## Na6HF5 in C2/m
HSE06 results
calculated Eg (direct): 6.96 eV
calculated band-gap energy (incl. SOC): 6.81 eV

## C10H8F3NO3S in P2_1, No. 4
HSE06 results
calculated Eg (direct): 5.40 eV
calculated band-gap energy (incl. SOC): 5.33 eV

## CdAg2SiTe3Se in Cm, No. 8
GW (G0W0@r2SCAN) results
calculated Eg (direct): 1.25 eV
quasiparticle weight at the valence band maximum: 0.76
quasi-particle pole strength at the conduction band bottom: 0.78
calculated band-gap energy (incl. SOC): 1.14 eV
calculated Eg^dir (with SOC): 1.14 eV

## C8H7N9O8 in P-1, No. 2
HSE06 results
calculated Eg (direct): 4.00 eV
calculated band-gap energy (incl. SOC): 3.96 eV

## C18H14O in P-1, No. 2
r2SCAN+rVV10 results
calculated Eg (direct): 2.30 eV

## W2YbLiO8 in P2/c, No. 13
HSE06 results
calculated Eg (direct): 4.64 eV

## AcAlRuO6 in P-31c
r2SCAN results
calculated Eg (direct): 0.32 eV
calculated band-gap energy (incl. SOC): 0.30 eV

## In2NiPbO6 in R3, No. 146
HSE06 results
calculated Eg (direct): 1.67 eV
calculated band-gap energy (incl. SOC): 1.68 eV

## SrK2Br4 in Pbam, No. 55
HSE06 results
calculated Eg (direct): 5.57 eV
calculated band-gap energy (incl. SOC): 5.45 eV
calculated Eg^dir (with SOC): 5.45 eV

## Ti3LiO6 in Cm, No. 8
HSE06 results
calculated Eg (direct): 1.52 eV

## IrHg2Na2O6 in C2/m, No. 12
HSE06 results
calculated Eg (direct): 2.08 eV

## PaYSr2P4 in P2/m, No. 10
HSE06 results
calculated Eg (direct): 0.83 eV
calculated band-gap energy (incl. SOC): 0.77 eV
calculated Eg^dir (with SOC): 0.79 eV

## Fe7P6O24 in P-1, No. 2
HSE06 results
calculated Eg (direct): 1.48 eV

## KFrH2 in R-3m, No. 166
HSE06 results
calculated Eg (direct): 3.06 eV
calculated band-gap energy (incl. SOC): 3.02 eV
calculated Eg^dir (with SOC): 3.02 eV

## BiErK2Se4 in P2/m, No. 10
HSE06 results
remark: 4f levels left out
calculated Eg (direct): 2.58 eV

## Cs2TiPo3O12 in R-3m
r2SCAN results
calculated Eg (direct): 0.70 eV
calculated band-gap energy (incl. SOC): 0.69 eV

## K2SeBr4 in I4/mmm, No. 139
HSE06 results
calculated Eg (direct): 2.87 eV
calculated band-gap energy (incl. SOC): 2.77 eV

## Rb3Ce2SnS6 in C2/m
HSE06 results
calculated Eg (direct): 0.40 eV

## Lu2FeS4 in Fd-3m
HSE06 results
calculated Eg (direct): 2.49 eV

## RbNbAs2O8 in C2/m, No. 12
HSE06 results
calculated Eg (direct): 4.14 eV
calculated band-gap energy (incl. SOC): 4.12 eV

## PtMn3O8 in R-3m, No. 166
HSE06 results
calculated Eg (direct): 2.61 eV
calculated band-gap energy (incl. SOC): 2.50 eV

## Ce2SrK3O6 in C2/m, No. 12
HSE06 results
calculated Eg (direct): 0.55 eV

## Cs2ZnOsC6N6 in Fm-3m, No. 225
HSE06 results
calculated Eg (direct): 5.73 eV
calculated band-gap energy (incl. SOC): 5.23 eV
calculated Eg^dir (with SOC): 5.51 eV

## C20H36N4O4P2S4 in P-1, No. 2
HSE06 results
calculated Eg (direct): 3.58 eV
calculated band-gap energy (incl. SOC): 3.40 eV

## InTlK2Cl6 in R3, No. 146
HSE06 results
calculated Eg (direct): 4.30 eV
calculated band-gap energy (incl. SOC): 3.86 eV
calculated Eg^dir (with SOC): 4.22 eV

## TiCrAgSe4 in Ima2, No. 46
HSE06 results
calculated Eg (direct): 0.57 eV

## C6H16In2N2Se5 in C2/c, No. 15
HSE06 results
calculated Eg (direct): 2.87 eV
calculated band-gap energy (incl. SOC): 2.78 eV

## Y2ErCs3Te6 in C2/m, No. 12
HSE06 results
remark: 4f levels left out
calculated Eg (direct): 2.59 eV
calculated band-gap energy (incl. SOC): 1.64 eV
calculated Eg^dir (with SOC): 2.46 eV

## NaMgRhH6 in F-43m
HSE06 results
calculated Eg (direct): 5.02 eV
calculated band-gap energy (incl. SOC): 3.99 eV

## GaAuTi in F-43m, No. 216
HSE06 results
calculated Eg (direct): 1.37 eV
calculated band-gap energy (incl. SOC): 0.90 eV
calculated Eg^dir (with SOC): 1.21 eV

## Cd(C4H3N2Cl)2(SCN)2 in P-1, No. 2
HSE06 results
calculated Eg (direct): 3.49 eV
calculated band-gap energy (incl. SOC): 3.49 eV

## SrCd3Ti4O12 in Im-3
r2SCAN results
calculated Eg (direct): 2.52 eV